crystal  symmetry  system  functional  result
Ba3Pd7In2  C2/m  -  PET-MAD-S 1.6 (machine-learned potential)  lowest Γ-point phonon frequency excluding acoustic modes (imaginary reported as negative) 42.05 cm^-1
MgRh$_{5}$Y$_{4}$  P4/mmm  neutral rhodium vacancy (site 1 of 3), 40-atom cell, μ$_{i}$ = μ$_{i}$(pure element)  SevenNet-l3i5 (machine-learned potential)  defect formation energy 1.48 eV